First-principles data

crystal	space group	method	shortest distance from O to its first shell of neighbours [Å]	longest distance from O to its first shell of neighbours [Å]
TaNbO<sub>5</sub>	C2/m, No. 12	r²SCAN	1.885	2.169